Calculated properties

Ru(0001), with a quarter layer of O in hcp hollows (2×2), surface Ru atom (bonded to O and 9 Ru, and to 2 C of the adsorbate; 0.9 Å below the adsorbate-free surface's top heavy atom; one of 3 alike) beside intact adsorbed benzene, coverage 0.99 per nm²; r2SCAN on r2SCAN+rVV10 geometries; Q<sub>Bader</sub> of Ru (ground state) 0.28 e; Bader atomic charge q(Ru) in the core-hole final state, hole charge counted -0.03 e